Cd8 Ge1 (No. 139) / DFT-r2SCAN / ρ: 8.341 g/cm3 / mean nearest-neighbour (NN) spacing: 3.104 Å / unit-cell parameter a: 9.324 Å / unit-cell parameter c: 4.451 Å / average of the 12 shortest interatomic distances from the Cd site: 3.122 Å
Al4 Co1 Cu1 (No. 12) / DFT-r2SCAN / ρ: 4.795 g/cm3 / mean nearest-neighbour (NN) spacing: 2.553 Å / unit-cell parameter a: 8.455 Å / b-axis lattice constant: 3.477 Å / unit-cell parameter c: 5.776 Å / lattice angle β of the conventional cell: 110.0 degrees
SrCrF6 (Fm-3m) / DFT-PBEsol / ρ: 2.813 g/cm3 / mean nearest-neighbour (NN) spacing: 1.893 Å / unit-cell parameter a: 8.428 Å / average of the 6 shortest interatomic distances from the Cr site: 1.822 Å
Hg4 Mg1 S3 Se2 (No. 160) / DFT-r2SCAN / ρ: 6.723 g/cm3 / mean nearest-neighbour (NN) spacing: 2.562 Å / unit-cell parameter a: 4.226 Å / unit-cell parameter c: 51.77 Å / average of the 4 shortest interatomic distances from the Hg site: 2.613 Å
Cr3C2 (trichromium dicarbide) (No. 127) / DFT-PBEsol (remark: doubtful: the cell's symmetry or starting geometry may have kept it from a lower structure) / ρ: 7.254 g/cm3 / mean nearest-neighbour (NN) spacing: 1.951 Å / unit-cell parameter a: 5.201 Å / unit-cell parameter c: 3.047 Å / average first-shell bond length around the C site: 1.684 Å; vs observed: Cr3C2 (orthorhombic, Pnma): density 6.7 g/cm³ (X-ray density)
Ru2 V1 Zn1 (No. 225) / DFT-r2SCAN / ρ: 9.983 g/cm3 / mean nearest-neighbour (NN) spacing: 2.581 Å / unit-cell parameter a: 5.962 Å / average of the 8 shortest interatomic distances from the V site: 2.581 Å
Ta2C3 (Cmcm) / DFT-r2SCAN / ρ: 12.97 g/cm3 / mean nearest-neighbour (NN) spacing: 1.873 Å / unit-cell parameter a: 2.902 Å / b-axis lattice constant: 17.79 Å / unit-cell parameter c: 3.946 Å / average first-shell bond length around the C site: 2.004 Å
fcc platinum / DFT-PBEsol / ρ: 21.58 g/cm3 / mean nearest-neighbour (NN) spacing: 2.769 Å / unit-cell parameter a: 3.916 Å / average of the 12 shortest interatomic distances from the Pt site: 2.769 Å; vs observed: density 21.4 g/cm³ (fcc, 293 K), a = 3.923 Å (fcc, 298 K, X-ray diffraction)